{"formula": "CaGe2Cl4", "sg": "P-3m1", "xc": "HSEsol", "mean atomic volume [Å^3/atom]": 29.6}